At the the study of doping limits (r2SCAN+rVV10, against HSE06's band edges) level, LiGe₃AsTe₅ [Cm, no. 8] shows an E_pin(p-type) − E_VBM of -0.06 eV and an n-type Fermi-level limit below EC of 0.819 eV. At the the study of doping limits (r2SCAN+rVV10, against HSE06's band edges) level, Cu₂MgSiTeSe₃ [Pmn2₁, no. 31] shows an E_pin(p-type) − E_VBM of -0.26 eV and an n-type Fermi-level limit below EC of 1.32 eV. According to the study of doping limits (r2SCAN+rVV10, against HSE06's band edges), Cu₂MgSiS₄ [I4̄2m, no. 121] has an E_pin(p-type) − E_VBM of 0.15 eV, an n-type Fermi-level limit below EC of 1.91 eV and a lesser of the p-type doping limit above EV and the n-type doping limit below EC of 0.15 eV. According to the study of doping limits (r2SCAN+rVV10, against HSE06's band edges), InTe [R3m, no. 160] has an E_pin(p-type) − E_VBM of -0.97 eV. At the the study of doping limits (r2SCAN, against HSE06's band edges) level, ZnBeGe₂N₄ [Pc, no. 7] shows an E_pin(p-type) − E_VBM of 1.31 eV and an n-type Fermi-level limit below EC of 0.88 eV. According to the study of doping limits (r2SCAN, against HSE06's band edges), spinel ZnIn2O4 [Fd-3m] has an E_pin(p-type) − E_VBM of 2.04 eV and an n-type Fermi-level limit below EC of -0.90 eV. According to the study of doping limits (r2SCAN, against HSE06's band edges), Mg2ZnO3 [Immm] has an E_pin(p-type) − E_VBM of 0.29 eV and an n-type Fermi-level limit below EC of 0.92 eV. At the the study of doping limits (r2SCAN+rVV10, against HSE06's band edges) level, Cu₂CdS₂ [P3̄m1, no. 164] shows an E_pin(p-type) − E_VBM of -0.21 eV and an n-type Fermi-level limit below EC of 0.469 eV. At the the study of doping limits (r2SCAN+rVV10, against HSE06's band edges) level, chalcopyrite AgInTe₂ shows an E_pin(p-type) − E_VBM of -0.11 eV and an n-type Fermi-level limit below EC of 0.20 eV. According to the study of doping limits (r2SCAN, against HSE06's band edges), BiGaO₃ [Pcca, no. 54] has an E_pin(p-type) − E_VBM of 1.10 eV. According to the study of doping limits (r2SCAN, against HSE06's band edges), BaCdAl₄O₈ [P3̄1m, no. 162] has an E_pin(p-type) − E_VBM of 1.13 eV and an n-type Fermi-level limit below EC of 1.23 eV. At the the study of doping limits (r2SCAN, against HSE06's band edges) level, Ag₂SnSeS₂ [Cmc2₁, no. 36] shows an E_pin(p-type) − E_VBM of 0.02 eV. According to the study of doping limits (r2SCAN, against HSE06's band edges), HfTeO₅ [Cc, no. 9] has an E_pin(p-type) − E_VBM of 1.47 eV and an n-type Fermi-level limit below EC of 0.52 eV. At the the study of doping limits (r2SCAN, against HSE06's band edges) level, CdZn₄Se₅ [I4̄, no. 82] shows an E_pin(p-type) − E_VBM of -0.39 eV, an n-type Fermi-level limit below EC of -0.28 eV and a higher of the two doping limits, each measured into the gap from its band edge of -0.28 eV. At the the study of doping limits (r2SCAN, against HSE06's band edges) level, Ba₃Ga₂N₄ [Pnna, no. 52] shows an E_pin(p-type) − E_VBM of 0.97 eV. At the the study of doping limits (r2SCAN+rVV10, against HSE06's band edges) level, Mg3In2S6 [P-3m1] shows an E_pin(p-type) − E_VBM of 1.26 eV and an n-type Fermi-level limit below EC of 0.33 eV. According to the study of doping limits (r2SCAN+rVV10, against HSE06's band edges), Ga₃O₃N [Imm2, no. 44] has an E_pin(p-type) − E_VBM of 2.59 eV and an n-type Fermi-level limit below EC of -0.15 eV. According to the study of doping limits (r2SCAN, against HSE06's band edges), Ba₂CuO₂Cl [R3̄m, no. 166] has an E_pin(p-type) − E_VBM of -0.03 eV. At the the study of doping limits (r2SCAN, against HSE06's band edges) level, Ga2Al4O9 [C2/m] shows an E_pin(p-type) − E_VBM of 0.57 eV and an n-type Fermi-level limit below EC of 0.72 eV. At the the study of doping limits (r2SCAN, against HSE06's band edges) level, MgGa₂SiN₄ [Pmn2₁, no. 31] shows an E_pin(p-type) − E_VBM of 1.65 eV and an n-type Fermi-level limit below EC of 0.66 eV. At the the study of doping limits (r2SCAN+rVV10, against HSE06's band edges) level, ZnIn2SnP4 [I-4] shows an E_pin(p-type) − E_VBM of 0.33 eV and an n-type Fermi-level limit below EC of 0.227 eV. According to the study of doping limits (r2SCAN+rVV10, against HSE06's band edges), Ag2CdGeTeSe3 [P1] has an E_pin(p-type) − E_VBM of 0.32 eV and an n-type Fermi-level limit below EC of 0.31 eV. According to the study of doping limits (r2SCAN, against HSE06's band edges), Ga₂Ti₂O₇ [P2/m, no. 10] has an E_pin(p-type) − E_VBM of 2.09 eV and an n-type Fermi-level limit below EC of 0.30 eV. At the the study of doping limits (r2SCAN, against HSE06's band edges) level, NaBa4B3N6 [Im-3m] shows an E_pin(p-type) − E_VBM of 0.98 eV, an n-type Fermi-level limit below EC of 0.25 eV and a higher of the two doping limits, each measured into the gap from its band edge of 0.98 eV.